DFT results

PBEsol ΔSCF on r²SCAN+rVV10 geometries predicts that a surface Hf atom (bonded to 6 O, and to N of the adsorbate; 1.7 Å below the adsorbate-free surface's top heavy atom; one of 2 alike) beside intact adsorbed Hf(NEtMe)4 on hydroxylated (1̄11) face of monoclinic-phase HfO₂ bearing 2.3 terminal and 2.3 bridging OH groups per square nanometer (at a coverage of 0.76/nm²) (remark: its lab check passed, but had no case like this; its calibration, in a metal, may not carry over; less sure for a transition metal in a compound) has an EB(Hf 4f7/2) (adsorbate-free surface E_vac = 0, calibrated to one experimental line) of 20.90 eV. PW6B95-D3(BJ)//ωB97X-D3(BJ) predicts that an intermediate in the gas-phase ligand metathesis AlF₃ + AlH₃ → AlHF₂ + AlH₂F (singlet, both breaking and forming bonds present) (remark: not checked against measurements) has a ΔH_298 with respect to the isolated reactants of -166.5 kJ/mol. r2SCAN gives a pair made of a vacancy on the Si sublattice and H in an interstitial position (V_Si–Hᵢ) in α-quartz silica (net charge -3 e) (remark: such values missed their lab check; an unsure alignment) an initial-state chemical shift of the oxygen 1s binding energy for one atom 3.0 Å from the centre of the defect, referenced to the perfect lattice of -3.59 eV, an initial-state chemical shift of the oxygen 1s binding energy for one atom 4.2 Å from the centre of the defect, referenced to the perfect lattice of -2.66 eV, an initial-state chemical shift of the oxygen 1s binding energy for one atom 4.3 Å from the centre of the defect, referenced to the perfect lattice of -5.32 eV, an initial-state chemical shift of the oxygen 1s binding energy for one atom 4.6 Å from the centre of the defect, referenced to the perfect lattice of -2.49 eV, an initial-state chemical shift of the oxygen 1s binding energy for one atom 4.8 Å from the centre of the defect, referenced to the perfect lattice of -2.34 eV and an initial-state chemical shift of the oxygen 1s binding energy for one atom 6.1 Å from the centre of the defect, referenced to the perfect lattice of -3.04 eV. r²SCAN-D4/SMD//B3LYP-D4 with no outer waters predicts that the aqueous conversion of [Cr(C2H7NO)(H2O)5]³⁺ (octahedral, quartet, ligand bound by 1 alcohol O, protonated at amine N) to [Cr(C2H7NO)(H2O)4]³⁺ (octahedral, quartet, ligand bound by 1 alcohol OH and 1 amine N, protonated at coordinated alcohol O) (balanced by liquid water; ligand, in any protonation state: ethanolamine) (remark: not checked against measurements) has a standard free energy change ΔG° at 25 °C of 11.3 kJ/mol. HSE06 on r²SCAN geometries predicts that an O atom (of a hydroxyl; neighbours Zn at 1.94 Å (which has 5 O), In at 2.41 Å (5 O); H at 0.971 Å; 0.97 Å from the defect) at interstitial H (charge -1; as a hydroxyl; nearest metals Zn at 2.3 Å, Ga at 2.3 Å, In at 2.5 Å, Ga at 2.8 Å and In at 2.8 Å) in amorphous InGaZnO4 (cooled at 3 K/ps) (remark: such values missed their lab check; a learned potential made the glass; it may ionize in a larger cell; metals trap two of the electrons, and in HSE06 such forms are almost never as stable as charge +1) has a ¹⁷O quadrupole coupling constant (C_Q) of 5.68 MHz and an electric-field-gradient (EFG) asymmetry η of 0.77. harmonic transition-state theory on rev-vdW-DF2 predicts that Al(C₂H₅)F₂_ad → Al(C₂H₅)F_ad + F_ad on Al-terminated γ-TiAl (110) (remark: this method missed its lab check on barriers) has a lg(k_fwd/s⁻¹) at 200 °C of 6.8, a lg(k_fwd/s⁻¹) at 300 °C of 7.9, a lg(k_fwd/s⁻¹) at 400 °C of 8.7, a log10 of the site-normalized backward rate constant in s⁻¹ at unit coverages, 300 °C of 11.2 and a log10 of the reaction probability per gas-surface collision at 300 °C of 0.0. optB88-vdW//rev-vdW-DF2 gives Al(Me-amd)I adsorbed on Al/Co-terminated CoAl(110) (Me-amd: N,N'-dimethylacetamidinate) (remark: the same calculation in rev-vdW-DF2 missed its lab check; a bond is so stretched that an adsorbate may be little more than its pieces) a formation energy relative to Al(s), CH₄(g), NH₃(g), HI(g) and H₂(g) of -0.66 eV. HSE06 gives a Si atom (bonded to 4 O at 1.60 to 1.68 Å; 1.4 Å into the amorphous SiO2 from the SiO2/HfO2 interface nearest the channel's lower face) in a stack of Al-doped HfO₂/SiO₂ bilayer on the Si(001) substrate (remark: one small model of the interface) a silicon partial atomic charge (IAO scheme, ground state) of 1.80 e. RPBE-D3//r²SCAN+rVV10 gives AlMe3 adsorbed on a free monolayer of MoS2, with one top S in 16 missing (coverage 0.72 per nm², intact) (remark: not checked against measurements; counts from the monomer, though the vapour can be largely dimers) an adsorbate binding energy Eb (more negative = stronger binding) of -0.70 eV. B2GP-PLYP-D3(BJ)//ωB97X-D3(BJ) gives the gas-phase dissociation Mo(NtBu)2(OH)2 → Mo(NtBu)(OH)2 + NtBu (remark: not checked against measurements; a ground state's spin is unsure) a bond dissociation energy D_0 of 5.06 eV. r2SCAN predicts that the 10 O atoms (those within 4 Å of the defect) at an O vacancy holding one H (charge +1; as H on metal; the missing O was bonded to 4 Zn; nearest metals Zn at 1.7 Å, Zn at 2.1 Å, Zn at 2.8 Å, Zn at 3.2 Å and Zn at 3.6 Å) in a-GaZnO (Ga:Zn = 1:5) (remark: not checked against measurements; a learned potential made the glass; includes a lasting rearrangement of the glass; without the cell's charged background, about 0.2 eV higher per unit of positive charge) has a mean initial-state O 1s core-level shift (CLS) in binding energy vs. the same atoms without the defect of 0.13 eV. r²SCAN+rVV10 gives the etch step NF3(g) → F (on 1 Ru) + NF2 (on 1 Ru) (NF3 breaking its N-F bond) on bare Ru(10-10) (0.92 nm² cell) (remark: r2SCAN+rVV10's magnetism here may be an artefact) a ΔZPE of reaction (separated reactants → product) of -0.04 eV. r²SCAN+rVV10 gives a single Zn adatom on 1 ML pseudomorphic Zn/Cu(111) (remark: not checked against measurements; the added element's arrangement is assumed) an adatom migration barrier for hopping in the most favorable direction of 0.024 eV. PBEsol (partly with r²SCAN force constants) + T-matrix and Boltzmann transport gives F on O's site in monoclinic ZrO2 (P21/c) (threefold O site, charge +1, no free-carrier scattering, averaged over directions) (remark: the same calculation in r2SCAN missed its lab check on dopants that give free carriers; the defect's scattering is probably a little low; the host's anharmonic force constants fit less well than usual) a κL at room temperature with 1 × 10¹⁷ defects/cm³ of 10.7 W/mK, a lattice thermal conductivity at room temperature for a defect concentration of 1 × 10¹⁸ cm⁻³ of 10.7 W/mK, a lattice thermal conductivity κl (300 K, 1e19 defects/cm³) of 10.7 W/mK, a lattice contribution to the thermal conductivity at room temperature with 1 × 10²⁰ defects per cm³ of 10.4 W/mK and a phonon thermal conductivity at room temperature and a defect density of 1 × 10²¹ cm⁻³ of 8.59 W/mK. PBEsol on r²SCAN geometries gives an Ru atom inserted into amorphous Ta₂O₅ (EF = (E_VBM + E_CBM)/2) (remark: not checked against measurements; a learned potential made the glass) a stable charge state q of 3 e. r²SCAN ΔSCF on HSE06 geometries predicts that a Ge atom (bonded to 1 P at 2.36 Å, 2 Si at 2.38 Å and 1 Ge at 2.44 Å; bonded to the added P; 1.7 Å into the Si0.75Ge0.25 from the Si0.75Ge0.25/SiO2 interface at the channel's lower face) at a Si dangling bond (backed by two Ge and one O) with P in place of the Si (charge 0; 0.3 Å into the Si0.75Ge0.25 from the Si0.75Ge0.25/SiO2 interface at the channel's lower face) in a stack of HfO₂/SiO₂ on s-Si₀.₇₅Ge₀.₂₅(001) (pseudomorphic to Si) (remark: atoms' shifts narrowly missed their lab check; one small model of the interface; the alloy is an ordered stand-in) has a Ge 2p binding energy shift with respect to the same atom without the defect of 0.14 eV. r²SCAN+rVV10 gives polar orthorhombic (Pca21) Hf0.5Zr0.5O2 with Ge on 6.25% of the cation sites ((001) film at +2% biaxial strain, one quasi-random Hf15Zr15Ge2O64 cell, single domain, axis 1 the long one and 3 along the polarization as counted from fluorite) (remark: not checked against measurements) an effective piezoelectric coefficient d33,f of a clamped film along the film normal of -7.30 pm/V. optB88-vdW//rev-vdW-DF2 gives SiCl2OCH(CH2N(CH3)2)(CH3) adsorbed on Ni/Si-terminated NiSi(010) (axes b < a < c) (remark: the same calculation in rev-vdW-DF2 missed its lab check; the surface itself rearranges) a formation energy (against CH4(g), NH3(g), H2O(g), SiH4(g), HCl(g) and H2(g)) of -0.38 eV. PBEsol gives a stack of orthorhombic Hf0.5Zr0.5O2 between W(001) electrodes with 6.0 more O per nm² (interface-1) (remark: one small model of the interface; the same calculation in HSE06 failed its lab check on electron barriers) a metal/oxide valence band offset, EF − EV(oxide) of 2.81 eV. B2GP-PLYP-D3(BJ)//ωB97X-D3(BJ) predicts that the gas-phase dissociative electron attachment e⁻ + TiF(OH)2 → TiF(OH) + OH⁻ (remark: not checked against measurements) has a thermochemical threshold at 0 K of 3.39 eV. ωB97M-V//ωB97X-D3(BJ) gives gaseous ZrCpF3 (name: (cyclopentadienyl)trifluorozirconium) a C(2p) character of the hole left by vertical ionisation of 85 %, a Zr(4d) character of the hole left by vertical ionisation of 8 %, a F(2p) character of the hole left by vertical ionisation of 5 % and a root-mean-square orbital radius r_rms of the electron removed by vertical ionization of 1.8 Å. r²SCAN-D4/SMD//B3LYP-D4 predicts that the HF₂⁻-induced splitting of the Si–N bond of the water-solvated silicon nitride cluster Si(NH₂)F₂-NHSiH₃ (3 additional explicit water molecules, 1 M etchant, associative mechanism) (remark: this method missed its lab check) has a reactant-complex free energy at 25 °C, referenced to the free reactants of 20.8 kJ/mol, a free energy of TS1 (Si–F formation with H transfer) relative to the isolated reactants at 25 °C of 27.0 kJ/mol, a Gibbs free energy of the first intermediate (adduct) relative to the separated reactants at 25 °C of -10.8 kJ/mol, a free energy at 25 °C of the second activated complex (2 hydrogen transfers) relative to the sum of the individual reactant free energies of 11.2 kJ/mol, a Gibbs free energy of the second intermediate (adduct) relative to the separated reactants at 25 °C of -11.9 kJ/mol and a relative free energy of the product complex (PC) at 25 °C, with the sum of the isolated reactants set to zero of -98.6 kJ/mol. DLPNO-CCSD(T)/CBS//B3LYP-D4 plus ωB97M-V/SMD solvation predicts that F⁻-assisted hydrolysis of the Si–N bond in the silicon nitride cluster model SiF₃-NHSiH₃ in aqueous solution (3 additional explicit water molecules, 1 M etchant, associative mechanism) (remark: this method missed its lab check; the change with temperature is unreliable; another path, with a much lower barrier, may be taken instead; ωB97M-V's Si-N barriers are far below those from measured etch rates) has a common logarithm of the transition-state theory (TST) rate per bond per second in 1 molar etchant at 80 °C of 1.7. PBEsol predicts that S at the Σ5 (210)[001] symmetric tilt grain boundary in bcc Mo (1.13 solute atoms per nm²) (remark: the same calculation in r2SCAN missed its lab check) has an impurity segregation energy at its preferred segregation site, relative to its preferred site in bulk molybdenum (negative if bound) of -2.45 eV.